Compound  Symmetry  Case  Functional  Remark  Result
reaction Al(acac)(CH3)2* → Al(CH3)2* + acac* on Ru(0001)  -  acac: acetylacetonate  harmonic transition-state theory on RPBE//rev-vdW-DF2  a pose with a barely broken bond is lower; only an estimate, as no saddle converged; further bonds break past the saddle; the reactant is unbound in this method, so this means little  log10 of the forward rate coefficient in s⁻¹ at 200 °C 4.8; log10 of the forward rate coefficient in s⁻¹ at 300 °C 6.5; log10 of the forward rate coefficient in s⁻¹ at 400 °C 7.7
IGZO (InGaZnO$_4$)  P2/m  F interstitial defect, cation-ordered phase, lowest-total-energy configuration at each defect charge  DD-r2SCAN  the supercell may bias an open shell's anisotropy; not checked against measurements  strain derivative of the formation energy in charge state 0 under tensile biaxial strain in the (001) plane -186 meV/%; strain coefficient of the formation energy for uniaxial stress along [100], tension positive, charge state q = 0 -43 meV/%